Computed values

Formula & System & Functional & Remark & Reactive adsorption energy from the gas (negative if exothermic) [eV] \\
\hline
adsorption structure of CO on dehydrated a-SiO2 bearing 1.4 free OH nm⁻² and strained, surface-exposed silicon atoms & coverage 0.69 per nm², reacted: its C on 1 O and 1 Si, inserted into a surface bond, and in the surface 1 Si-O bond opened & HSE06-D3//r2SCAN+rVV10 & the same calculation in r2SCAN+rVV10 missed its lab check; one small patch, and a learned potential made the glass; the surface is metastable, as it has a lower form; other products may be lower & -0.74 \\
H2O adsorbate on a bare m-HfO2(001) slab & coverage 0.95 per nm², reacted: split into OH (on Hf) and H (on O), 1 O-H bond opened & RPBE-D3//r2SCAN+rVV10 & the surface is metastable, as it has a lower form; other products may be lower & -1.80 \\